DFT results

1. SiGe/Al2Ti2O7 interface: r2SCAN with hybrid band edges (remark: a learned potential made the glass; this method failed its lab check) electron barrier 1.035 eV, hole barrier 3.654 eV
2. Cu2As on a Ge (110) substrate: r2SCAN with HSE06 band edges (remark: this method failed its lab check) electron barrier 0.62 eV, hole barrier 0.03 eV
3. GaN (110) [F-43m] contacted by TaO2 (100) [P42/mnm]: r2SCAN+rVV10 with HSE06 band edges (remark: this method failed a lab check: a barrier's change between two metals on one substrate) electron barrier 0.37 eV, hole barrier 2.63 eV
4. Ta2Se/monolayer SnS contact: r2SCAN+rVV10 with HSE06 band edges (remark: this method failed a lab check: a barrier's change between two contacts, against spectra) electron barrier 0.866 eV, hole barrier 1.272 eV
5. Ni3Sb on a 6H-SiC (000-1) substrate: r2SCAN with HSE06 band edges (remark: this method failed its lab check) electron barrier 0.90 eV, hole barrier 2.01 eV
6. Cu2ZnGeSe4 (101) [I-42m] contacted by Nb2AlC (0001) [P63/mmc]: r2SCAN+rVV10 with HSE06 band edges (remark: this method failed a lab check: a barrier's change between two metals on one substrate) electron barrier -0.12 eV, hole barrier 0.91 eV
7. Sn in place of Ge at the interface of NiGe(010) on Ge(001), 1.55×10¹⁴ per cm²: HSE06 (remark: an idealized interface; the same calculation in r2SCAN failed its lab check) electron barrier 0.62 eV, hole barrier 0.13 eV
8. Er3Si5 on a Si (111) substrate, with Li segregated at the interface: r2SCAN with HSE06 band edges (remark: this method failed its lab check; 4f levels left out) electron barrier 0.54 eV, hole barrier 0.58 eV
9. Si in place of Ga at the interface of Au(001) on β-Ga2O3(100), 2.83×10¹⁴ per cm²: HSE06 (remark: the Fermi level reaches a band edge; a lone dopant may differ; an idealized interface; the same calculation in r2SCAN failed its lab check on Si and Ge) electron barrier -0.01 eV, hole barrier 4.19 eV
10. ScGe on AlN(000-1): r2SCAN with HSE06 band edges (remark: this method failed its lab check) electron barrier 2.21 eV, hole barrier 3.40 eV
11. interface between CuZn (110) and NaCl (001): r2SCAN+rVV10 with HSE06 band edges electron barrier 3.33 eV
12. Nb on a 4H-SiC (0001) substrate: r2SCAN with HSE06 band edges (remark: this method failed its lab check) electron barrier 0.80 eV, hole barrier 2.34 eV